Crystal  Symmetry  System  Theory  Remark  Result
gas-phase reaction Ga(iBu)3 → Ga(iBu)2 + iBu  -  -  a collision-limit estimate on ωB97M(2)//PBE0-D3(BJ)  not checked against measurements  log10 of an upper bound on the high-pressure rate constant in s⁻¹ (200 °C) -12.7; log10 of an upper bound on the high-pressure rate constant in s⁻¹ (300 °C) -6.7; log10 of an upper bound on the high-pressure rate constant in s⁻¹ (400 °C) -2.4
cubic Y2O3  Ia-3  interstitial H, charge -1, C3 symmetry  HSE06 at r2SCAN's lattice  -  mean distance from H to 4 Y neighbours (for the defect's H) 2.308 Å
reaction 3 RhSi(s) + RhH(PF3)4(g) → 4/3 Rh2P(s) + 4/3 RhP2(s) + 3 SiF4(g) + 1/2 H2(g)  -  -  optB88-vdW//rev-vdW-DF2  this method missed its lab check, putting depositions too far uphill  electronic reaction energy -9.39 eV; reaction free energy with each gas at 1 bar (200 °C) -10.87 eV; reaction free energy with each gas at 1 bar (300 °C) -11.15 eV; reaction free energy with each gas at 1 bar (400 °C) -11.43 eV
SiH3Me adsorbed on α-cristobalite SiO2(101) with 4.9 single silanols per nm²  -  molecular adsorbate, areal density 0.61 nm⁻²  r2SCAN+rVV10  -  net Bader charge on the adsorbate 0.03 e; vacuum level shift on adsorption -0.05 eV
free-standing HfO2 slab (parent phase: monoclinic P21/c, orientation: (110), cation layers: 8)  -  4 H2O(ads) per side per cell, cell area 38 Å²  LDA on r2SCAN+rVV10 geometries  the same calculation in r2SCAN+rVV10 missed its lab check  surface energy (mean of both faces, relative to the crystal and free H2O at 0 K) -1.16 J/m²; energy change from the bare film (per H2O taken up, negative if favorable) -1.698 eV
5-layer stack of BN in Ab Ca Bc Ca Ac stacking  -  stacking sequence read from the bottom up, capital letters denote anions  rev-vdW-DF2  not checked against measurements  mean electrostatic potential at layer 2's atoms minus layer 1's (from the bottom) -108.1 mV; mean electrostatic potential at layer 3's atoms minus layer 2's (from the bottom) -135.0 mV; mean electrostatic potential at layer 4's atoms minus layer 3's (from the bottom) 132.9 mV; mean electrostatic potential at layer 5's atoms minus layer 4's (from the bottom) -24.2 mV
Li2MgIn  Fm-3m  (111) top surface, current in that plane and perpendicular to [10-1], single crystal with fully diffuse surfaces  r2SCAN + a Boltzmann size-effect model  not checked against measurements; its bulk resistivity comes from a calculation that missed its lab check  square-wire resistivity at 295 K (5 nm wide) 32.5 μΩ cm; square-wire resistivity at 295 K (10 nm wide) 20.5 μΩ cm; square-wire resistivity at 295 K (20 nm wide) 14.4 μΩ cm
polar orthorhombic (Pca21) HfO2 with Ba on 3.12% of the cation sites and compensating vacancies on 1.56% of the O sites  -  clamped to the polar phase's (111) plane at 0% biaxial strain, in its own lowest orientation, one quasi-random Hf31BaO63 cell  r2SCAN+rVV10  not checked against measurements  shortest edge of the pseudocubic cell 5.020 Å; middle edge of the pseudocubic cell 5.066 Å; longest edge of the pseudocubic cell 5.253 Å
a-Ga-Zn-O (cation ratio Ga:Zn = 1:2)  -  O atom (bonded to 4 Zn; 3.02 Å from the defect) at an O vacancy holding one H (charge -1; as H on metal; the missing O was bonded to 4 Zn; nearest metals Zn at 1.6 Å, Zn at 1.8 Å, Zn at 1.9 Å, Zn at 2.1 Å and Zn at 2.9 Å)  HSE06 on r2SCAN geometries  such values missed their lab check; a learned potential made the glass; it may ionize in a larger cell; metals trap two of the electrons, and in HSE06 such forms are almost never as stable as charge +1; the sign means little, as η is near 1  quadrupole coupling C_Q of ¹⁷O -2.48 MHz
alpha-quartz GeO2  -  H substituting for O (H(O))  r2SCAN  -  unpaired electrons (charge +1) 0.0; unpaired electrons (charge 0) 1; unpaired electrons (charge -1) 0.0; local moment on the H atom (charge 0, in its PAW sphere) -0.01 μB
m-ZrO2(-111) hydroxylated with 4.5 bridging OH nm⁻²  -  HfCl4 adsorbed on a full inhibitor layer of butanal (bound by butanal + H* → C4H9O*; 3.0 per nm²), 1.33 nm² supercell, gas pressure 10 Pa  transition-state theory on HSE06-D3(BJ)//r2SCAN+rVV10  not checked against measurements; with estimated vibrations  log10 of the equilibrium fractional coverage by the intact molecule, ignoring reactions (250 °C) 0.0
amorphous In-Ga-Zn oxide (In:Ga:Zn = 3:2:1)  -  O atom (bonded to 2 Ga and 2 Zn; 3.43 Å from the defect) at interstitial H (charge -1; as H on metal; nearest metals In at 1.7 Å, Zn at 2.8 Å, In at 3.1 Å, Ga at 3.2 Å and Ga at 3.2 Å)  r2SCAN  such values missed their lab check; a learned potential made the glass; usually not the lowest form at this charge  quadrupole coupling C_Q of ¹⁷O -3.26 MHz; field-gradient asymmetry η 0.21
Al-doped rutile TiO2 with 2 Al replacing Ti and 1 O vacancy per 16 formula units  -  (110) film with in-plane lattice fixed to SnO2, most favorable arrangement found, P1 symmetry, a ≤ b in the ideal rutile frame  PBEsol  not checked against measurements; the rutile cell can't hold a distortion that may lower it; for one orientation of the dopants  lattice constant a 4.545 Å; lattice constant b 4.594 Å; lattice constant c 3.212 Å; volume per formula unit 33.45 Å³; largest deviation of a cell angle from 90° 3.9 degrees
gas-phase reaction MoH2Cp2 + SiH3OH → MoH(OSiH3)Cp2 + H2  -  second reactant: a molecular model of a lone silanol, in its smallest model; surface modeled: silica  transition-state theory with Eckart tunneling on r2SCAN-D4//ωB97X-D3(BJ)  not checked against measurements  log10 of the rate constant in cm³ molecule⁻¹ s⁻¹ (100 °C, high-pressure limit) -37.7; log10 of the rate constant in cm³ molecule⁻¹ s⁻¹ (200 °C, high-pressure limit) -32.8; log10 of the rate constant in cm³ molecule⁻¹ s⁻¹ (300 °C, high-pressure limit) -29.5; log10 of the rate constant in cm³ molecule⁻¹ s⁻¹ (400 °C, high-pressure limit) -27.2
a-Si3N4 with an areal density of 4.3 per nm² for NH2 and 4.3 per nm² for NH  -  reaction C2F3O2* + H2O → CF3COOH + OH* at a full inhibitor layer of CF3COOH (bound by CF3COOH + NH2* → C2O2F3* + NH3; 3.4 per nm²), lateral cell area: 1.16 nm²  HSE06-D3(BJ)//r2SCAN+rVV10  r2SCAN+rVV10 missed its lab check on layers' densities and losses; a higher saddle may lie on the way; its edge-sharing tetrahedra may be unusually reactive; one patch of a glass that a learned potential made; the slab has a lower form  activation barrier (from the adsorbed state) 0.88 eV; transition-state energy (relative to the separated reactants) 0.31 eV
cubic In3AlAs4  P-43m  Mg substituting for In (Mg(In)), ordered alloy, chemical potentials referenced to the elemental phases  rev-vdW-DF2 with HSE06 band edges  not checked against measurements  formation energy with Fermi level in mid gap -0.28 eV; most stable charge with Fermi level in mid gap -1 e